[r2SCAN] NbPd3Au5 [Imm2] (remark: doubtful): energy of mixing from NbPd8 and NbAu8 in the I4/mmm structure = -63.59 meV/atom